Calculated properties

We ran LAK on NaCl-type tin antimonide (structure optimized with r2SCAN) (remark: without dispersion, so weakly bound layers or chains may lie too far apart) and found that its ρλ at constant λ is 10.3 ×10⁻¹⁶ Ω m². We ran transition-state theory on HSE06-D3(BJ)//r²SCAN+rVV10 on bis(ethylcyclopentadienyl)ruthenium adsorbed on a full inhibitor layer of acetic acid (bound by AcOH + OH* → C2H3O2* + H2O; 4.1 per nm²), less one molecule per cell, on amorphous TiO2 with 4.1 OH per nm² (1.46 nm² cell) (remark: not checked against measurements; one patch of a glass that a learned potential made; with estimated vibrations) and found that its Arrhenius Ea for molecular desorption at 250 °C is 1.16 eV, its log10 k_des (k_des in s⁻¹) for desorption of the intact molecule at 150 °C is 4.4, its log10 k_des (k_des in s⁻¹) for desorption of the intact molecule at 250 °C is 7.1 and its log10 k_des (k_des in s⁻¹) for desorption of the intact molecule at 350 °C is 8.8. We ran r²SCAN+rVV10//rev-vdW-DF2 on the elementary step CH3N(CH2)CHCN(CH2)CH3* → CH3N(CH2)CCHN(CH2)CH2* + H* on the Ni-terminated (100) surface of δ-Ni2Si (axes b < a < c) (remark: not checked against measurements) and found that its ΔrE for separately adsorbed species is 0.23 eV. We ran r²SCAN-D4/SMD//B3LYP-D4 on the aqueous cleavage of the Si-O bond of SiH2(OSiH3)-OSiH3 (a cluster model of hydrogen silsesquioxane) by water (helped by H3PO4) (associative pathway, 3 additional explicit waters, etchant concentration 1 mol/L) (remark: this method missed its lab check; in ωB97M-V/SMD it lies below a neighboring minimum, so is no barrier from that side) and found that its free energy of the second transition state (Si–O bond breaking and hydrogen transfer) with respect to the isolated reactants at 25 °C is 61.1 kJ mol⁻¹. We ran optB88-vdW//rev-vdW-DF2 on CH3CHO* on Al/Rh-terminated RhAl(110) (remark: the same calculation in rev-vdW-DF2 missed its lab check) and found that its adsorption energy E_ads (negative = bound) is -1.07 eV and its reaction energy to form it from the gases CH4, H2O and H2 is 1.42 eV. We ran LDA on r²SCAN geometries on slip by 1/2[11-1] on (112) in RuSi (Pm-3m) (remark: not checked against measurements; the energy rises all the way to the end) and found that its γus (normal relaxation only) is 1908 mJ/m². When Cl interstitial in amorphous In-Zn-O (In:Zn = 1:2) (at a site where it rests at charge -1 as a chloride ion, with Cl bonded to Zn at 2.30 Å, Zn at 2.43 Å, Zn at 2.46 Å, In at 2.92 Å, Fermi level at the conduction band minimum, against ½Cl2) is calculated with r2SCAN (remark: a learned potential made the glass; not checked against measurements; one site in one model; includes a lasting rearrangement of the glass), the formation energy in charge state -1 is -0.49 eV. When H diffusion in bulk fcc Rh is calculated with r2SCAN (remark: this method missed its lab check), the Arrhenius activation energy for diffusion, including any point-defect formation term is 0.38 eV.